DFT results

At the DFT-r2SCAN level, orthorhombic AlGaZn$_2$Sr [Imm2] shows an absorption of a small sphere in water (400 to 700 nm) of 14 μm²/μm³ and an absorption of a small sphere in water (700 to 1350 nm) of 7.7 μm²/μm³.
At the DFT-r2SCAN level, trigonal CuNiCo [P3m1] shows a states at the Fermi level per eV per atom of its element (Co 3d) of 0.78, a states at the Fermi level per eV per atom of its element (Ni 3d) of 0.85 and a states at the Fermi level per eV per atom of its element (Cu 3d) of 0.12.
At the r²SCAN+U level, tetragonal GaFeLiF$_6$ [P4$_2$nm] shows a formation energy of -2.87 eV/atom.
According to DFT-r2SCAN, orthorhombic MoAm$_2$N$_4$ [Fddd] has a quadrupole coupling size (N) of 0.901 MHz and a highest NQR line (N) of 0.787 MHz.
According to DFT-r2SCAN, tetragonal Pt$_5$Ca$_2$P$_2$ [P4/mmm] has a calculated band gap of 0.00 eV.
At the DFT-r2SCAN level, tetragonal TiHf$_4$C$_5$ [I4/m] shows an electrons per atom (filled shells, Hf 5d) of 2.8, an electrons per atom (filled shells, Ti 3d) of 2.6, a band centre from the Fermi level (filled shells, Ti 3d) of -2.72 eV, an electrons per atom (filled shells, C 2p) of 3.3 and a band centre from the Fermi level (filled shells, C 2p) of -2.87 eV.
According to r²SCAN+rVV10, C6H8CdN10O4 [C2/c] has a mean Bader basin volume (Cd) of 16.6 Å³, a mean Bader basin volume (C) of 5.9 Å³, a mean Bader basin volume (O) of 16.3 Å³, a mean Bader basin volume (N) of 13.3 Å³ and a mean Bader basin volume (H) of 4.1 Å³.
At the DFT-r2SCAN level, orthorhombic AgCaGe [Pnma] shows a nearest neighbours (Ag–Ge) of 2.61 Å, a nearest neighbours (Ca–Ag) of 3.09 Å and a nearest neighbours (Ca–Ge) of 3.09 Å.
According to r²SCAN+rVV10, triclinic HfBaSe$_3$ [P$\bar{1}$] has an electron effective mass of 0.27 m_e.
At the DFT-r2SCAN level, orthorhombic Ga$_2$Zn$_4$Sr [Cmmm] shows a plasma frequency of 6.23 eV, a rms Fermi velocity of 10.1 ×10⁵ m/s, a resistivity times mean free path of 13.3 ×10⁻¹⁶ Ω m², a lowest plasma frequency of 5.80 eV, a highest plasma frequency of 6.49 eV and a resistivity times mean free path along best axis of 12.3 ×10⁻¹⁶ Ω m².
According to r²SCAN shifted to the HSE06 gap, tetragonal ZnPbRb$_2$O$_4$ [I$\bar{4}$] has a refractive index at long wavelengths of 1.97, an electronic permittivity of 3.87, a refractive index at 589 nm of 2.14, a birefringence at long wavelengths of 0.054, a birefringence at 589 nm of 0.044 and an onset of direct absorption at 1 per μm of 2.30 eV.
At the r²SCAN+rVV10 level, monoclinic BaAs$_2$Se$_4$ [Cc] shows an electron mass (at 7° from the normal to the ab plane) of 0.78 m_e, an electron mass (at 7° from a) of 1.9 m_e and an electron mass (along b) of 4.4 m_e.
According to DFT-r2SCAN, ScHfSnC [P63mc] has a resistivity times mean free path along worst axis of 178 ×10⁻¹⁶ Ω m².
At the DFT-r2SCAN level, monoclinic Ga$_3$ZnZr$_3$ [C2/m] shows a mean Bader basin volume (Zr) of 16.4 Å³, a mean Bader basin volume (Zn) of 16.7 Å³ and a mean Bader basin volume (Ga) of 20.8 Å³.
At the DFT-r2SCAN level, rhombohedral AlCu$_4$Sc$_2$La [R$\bar{3}$m] (remark: metallic, and in good metals electrons carry most of the heat) shows a bulk over shear modulus of 2.75, a longitudinal sound speed of 4.31 km/s, a transverse sound speed of 2.13 km/s, a mean sound speed of 2.39 km/s, a Debye temperature of 269 K and a minimum lattice thermal conductivity of 0.68 W/(m K).
According to DFT-r2SCAN, tetragonal Al$_4$Au$_3$CuCa$_2$ [P$\bar{4}$m2] has an interband ε2 (3 eV) of 5.9 and an interband ε2 (5 eV) of 6.0.
At the r²SCAN+U level, beta-MnNaO$_2$ shows a field gradient Vzz (Na) of 0.96 ×10²¹ V/m², a field gradient's asymmetry (Na) of 0.91, a quadrupole coupling size (Na) of 2.42 MHz, a highest NQR line (Na) of 1.37 MHz, a field gradient Vzz (Mn) of -2.87 ×10²¹ V/m² and a field gradient's asymmetry (Mn) of 0.69.
At the DFT-r2SCAN level, orthorhombic RuY$_6$S$_4$ [Cmcm] shows a states at the Fermi level per eV per atom of its element (Y 4d) of 0.53, a states at the Fermi level per eV per atom of its element (Ru 4d) of 0.54 and a states at the Fermi level per eV per atom of its element (S 3p) of 0.054.
At the r²SCAN+U level, monoclinic V$_2$ScO$_6$ [Cm] shows a field gradient Vzz (Sc) of 6.63 ×10²¹ V/m², a field gradient's asymmetry (Sc) of 0.21, a quadrupole coupling size (Sc) of 35.3 MHz and a highest NQR line (Sc) of 7.53 MHz.
At the DFT-HSE06 level, tetragonal CdCs$_2$F$_5$ [P4/mmm] shows a sizes of the largest moments within atomic spheres (Cd) of 0.23 μB and a sizes of the largest moments within atomic spheres (F) of 0.20 μB.
According to DFT-r2SCAN, tetragonal In$_2$Ag$_6$Sr [P4/mmm] has a permittivity at 633 nm (ε1) of -15 and a permittivity at 633 nm (ε2) of 11.
At the DFT-r2SCAN level, CaAu4Zn2Al [R-3m] shows a mean Bader basin volume (Ca) of 13.7 Å³, a mean Bader basin volume (Au) of 24.9 Å³, a mean Bader basin volume (Zn) of 14.1 Å³ and a mean Bader basin volume (Al) of 6.2 Å³.
At the DFT-r2SCAN level, orthorhombic Zn$_8$Ag$_3$La$_3$ [Immm] shows a unscreened plasma energy of free electrons of 3.44 eV, a least unscreened plasma energy over polarisations of 2.55 eV, a lowest plasmon of 3.55 eV, a width of clear window above plasmon of 0.00 eV, a plasmonic quality −ε1/ε2 at 633 nm of 0.49 and a sunlight absorbed by an opaque piece of 33 %.
At the DFT-r2SCAN level, Ba4PbTi3O12 [Im-3m] shows a field gradient's asymmetry (Ti) of 0.00, a quadrupole coupling size (Ti) of 16.6 MHz and a highest NQR line (Ti) of 3.57 MHz.